Computed values

Formula; Space group; Case; Method; Remark; Result; expt.
Ba2Au2Te2Se; C2/m; -; AM05; -; theoretical energy gap 0.9 eV; -
VCu7; Fm-3m; -; r²SCAN; -; formation enthalpy 0.1 eV per atom; -
C6H6AlIO2; P-1; at 2 GPa; HSE06+D3; doubtful; electron effective mass m* 2.57 mₑ; -
Fe2CoMn3; P2/m; at 12 GPa; HSE12s; -; net magnetization 0.0 μB per atom; -
Zr2Ir3CuSi4; P-4m2; -; PET-OMat-S (machine-learned potential); -; lowest zone-center optical phonon frequency (negative if imaginary) 63.82 cm-1; -
SrMgSn2Se4; Cmmm; +3% biaxial strain in the (100) plane; PET-OMAD-S (machine-learned potential); -; V/N 27 A^3/atom; -
NbWRu2Rh2; Imm2; -; r²SCAN+rVV10; doubtful: it includes the strain energy of another functional's geometry; formation enthalpy 0.1 eV per atom; -
Tl2PdF3Br; Amm2; sheared by +6.75% between the [001] and [100] axes; r²SCAN; -; electron effective mass m* 0.96 mₑ; -
ZrWCoSi2; I-4m2; -; DFT-LDA; -; "N(E) within ~0.2 eV of E_F 0.916 states/eV per atom; spin polarisation in the vicinity of the Fermi level -30.99 %; largest single-site spin moment (m_max) 0.737 μ_B"; -
Ba2ZnAl; Imm2; biaxially strained by -2.25% in the (100) plane; optB88-vdW; doubtful: the k-mesh, or the interpolation on it, may be too coarse; "N(E) within ~0.2 eV of E_F 0.801 states/eV per atom; ⟨v_F⟩ 3.549 10⁵ m/s; strain energy E_s 7.218 meV per atom"; -
CaLaCuSSe2; Cmcm; -; GGA-PBEsol; -; lowest zone-center optical phonon frequency (negative if imaginary) 55.60 cm-1; -
C6H17SbN2O5; P-1; -; r²SCAN+D3(BJ); -; formation enthalpy -0.5 eV per atom; -
CdPb3SSe3; Amm2; Amm2-type ordering; rMGGAC; -; "absorption edge at α = 10 μm⁻¹ 2.123 eV; R(589 nm) 39.04 %; index of refraction n for 589 nm light 4.286; k at 589 nm 0.427; index of refraction n for 193 nm light 1.071; k at 193 nm 1.644"; -
β-BeO; -; -; HSE; -; "unit cell dimension a 4.601 Å; c-axis length 2.679 Å; density 2.929 g/cm^3; mean nearest-neighbour (NN) spacing 1.613 Å; shortest bond length from O to its first coordination sphere 1.613 Å; maximum first-shell bond length around oxygen 1.667 Å"; a = 4.75, c = 2.74 Å (β, high-temperature phase, prepared at 2100 C, X-ray diffraction), density = 2.69 g/cm³ (β, tetragonal, theoretical density, high-temperature phase)
CrSiTe3; R-3; -; r²SCAN+rVV10; -; V/N 28 A^3/atom; -
CoPd4Zn; P4/mmm; under 6 GPa; GGA-PBEsol; -; "unit cell dimension a 2.728 Å; c-axis length 10.69 Å; density 11.48 g/cm^3; mean nearest-neighbour (NN) spacing 2.564 Å; shortest bond length from Co to its first coordination sphere 2.551 Å; maximum first-shell bond length around cobalt 2.728 Å"; -